Computed values

Task: estimate the r2SCAN+U result for orthorhombic CrO4V (space group Pmn21).
Answer: largest local moment 2.35 μ_B, spontaneous magnetization 0.59 T and energy by which FM order is favored over the best competing order 5.7 meV per magnetic atom
Experiment gives CrO4V (Cmcm) an ordered moment of 2.1 μB (for Cr, 4.2 K).

Q: What does HSE06 give for monoclinic GeS3Sn (space group C2/m)?
A: The computed band gap is 2.38 eV.
When GeS3Sn (monoclinic) is measured, the band gap is 2.23 eV.

Task: estimate the r2SCAN result for triclinic Ge2MoO7 (space group P1).
Answer: enthalpy of formation -1.84 eV per atom

Q: What does r2SCAN give for hexagonal Ir2U (space group P63/mmc)?
A: The magnetic moment is 0.00 μB/atom.

Task: estimate the r2SCAN result for V2Al (space group I4/mmm).
Answer: enthalpy of formation -0.23 eV per atom

Task: estimate the r2SCAN result for hexagonal C3CuTa4 (space group P63/mmc).
Answer: mass density 13.73 g/cm3, energy relative to competing phases 122 meV per atom, cohesive energy per atom 7.82 eV per atom and DOS at the Fermi level 0.48 per eV per atom

Task: estimate the r2SCAN result for orthorhombic CoMn (space group Imma).
Answer: bulk modulus 139 GPa

Task: estimate the r2SCANh result for LiMnO2 (space group P21/c).
Answer: computed direct band gap 2.62 eV and mass density 4.41 g/cm3
Experiment gives LiMnO2 (orthorhombic, Pmmn) a density of 4.2 g/cm³.

Task: estimate the r2SCAN+rVV10 result for tetragonal NiScSe (space group P4/nmm).
Answer: enthalpy of formation -0.93 eV per atom

Task: estimate the HSE06 with spin-orbit coupling result for rhombohedral F2Pb4S3 (space group R-3m).
Answer: E_inv (HSE06, negative for inverted bands) -0.21 eV

Q: What does r2SCAN+rVV10 give for orthorhombic MoO4Sb (space group Pna21)?
A: The mass density is 5.98 g/cm3, the energy relative to competing phases is 19 meV per atom, the cohesive energy per atom is 5.21 eV per atom and the DOS at the Fermi level is 0.23 per eV per atom.

Task: estimate the r2SCAN result for cubic AgCo2Zr (space group Fm-3m).
Answer: largest local moment 1.66 μ_B, spontaneous magnetization 0.00 T, magnitude of the spin polarisation P at the Fermi energy 0.00 % and energy by which FM order is favored over the best competing order -83 meV per magnetic atom

Q: What does r2SCAN give for hexagonal C2Ca2CrN2Zr (space group P63/mmc)?
A: The mass density is 4.54 g/cm3, the energy relative to competing phases is 53 meV per atom, the cohesive energy per atom is 5.69 eV per atom and the DOS at the Fermi level is 0.13 per eV per atom.

Task: estimate the r2SCAN result for the (001) surface of tetragonal Ag2N2SeTeTh2 (space group P4mm) (remark: may be polar).
Answer: surface energy γ 1.39 J m-2

Task: estimate the r2SCAN result for hexagonal Hf2Ni9Zr (space group P63/mmc).
Answer: volume per atom 12.7 A^3/atom

Q: What does r2SCAN+rVV10 give for rutile MgF2 (space group P42/mnm)?
A: The rigidity modulus is 55 GPa and the Young's modulus of elasticity is 142 GPa.
In experiments on it, the shear modulus is 53.9 GPa and the Young's modulus is 139 GPa.

Q: What does r2SCAN give for tetragonal Lu2O5Zn2 (space group I41/a)?
A: The volume per atom is 12.9 A^3/atom.

Task: estimate the r2SCAN+rVV10 result for the (213) surface of tetragonal Li5SbTe (space group I41md).
Answer: surface energy γ 0.58 J m-2

Q: What does r2SCAN give for the (10-1) surface of Hf4FeC3P2 (space group P21/m)?
A: The surface energy γ is 1.72 J m-2.

Q: What does r2SCAN give for cubic GeN4Zr2 (space group Fd-3m)?
A: The magnetic moment is 0.00 μB/atom.

Task: estimate the r2SCAN+U result for monoclinic Cu3FeO9Rh4 (space group C2/m).
Answer: bulk modulus 163 GPa

Q: What does r2SCAN+rVV10 give for hexagonal In2Te3 (space group P61)?
A: The bulk modulus is 24 GPa.

Q: What does r2SCAN give for tetragonal Ni3Sc3Y2 (space group P4/mmm) (remark: the magnetic order is undecided)?
A: The magnetic moment is 0.01 μB/atom.

Q: What does r2SCAN give for orthorhombic NbSi2Zr (space group Amm2)?
A: The enthalpy of formation is -0.77 eV per atom.

Task: estimate the r2SCAN result for orthorhombic O3PRb (space group Cmcm).
Answer: bulk modulus 24 GPa

Task: estimate the r2SCAN result for cubic Pt3W (space group Pm-3m).
Answer: volume per atom 15.4 A^3/atom

Q: What does r2SCAN give for monoclinic Cu3LaO6 (space group P21/m)?
A: The mass density is 5.83 g/cm3 and the cohesive energy per atom is 4.69 eV per atom.

Q: What does HSE06 give for Ba2Mn2O5 (space group C2)?
A: The computed band gap is 2.86 eV.

Q: What does r2SCAN+rVV10 give for monoclinic InSbSn3 (space group C2/m)?
A: The enthalpy of formation is -0.04 eV per atom.

Q: What does r2SCAN give for tetragonal Ge3V5 (space group P4/mmm) (remark: the magnetic order is undecided)?
A: The largest local moment is 1.39 μ_B, the spontaneous magnetization is 0.07 T, the magnitude of the spin polarisation P at the Fermi energy is 27 % and the energy by which FM order is favored over the best competing order is -23 meV per magnetic atom.

Task: estimate the r2SCAN result for orthorhombic MoN4Ti2 (space group Pnnm).
Answer: magnetic moment 0.00 μB/atom

Task: estimate the r2SCAN+U result for FeTiO3F (space group Cc).
Answer: computed band gap 2.48 eV